Calculated properties

Q: What does r2SCAN give for Pt3Ge2 in Pnma?
A: The smallest zone-centre mode Grüneisen parameter γ_i (ω > 50 cm⁻¹) is 1.64, the Grüneisen parameter γ of the highest Γ-point mode is 1.70, the pressure coefficient dν/dP of the highest optical mode at Γ is 2.32 cm⁻¹ per GPa, the maximum phonon frequency ω_max at the Gamma point (no NAC) is 245 cm^-1, the pressure coefficient of the highest-frequency Raman mode is 2.32 cm⁻¹ per GPa and the bulk modulus from hydrostatic compression is 180 GPa.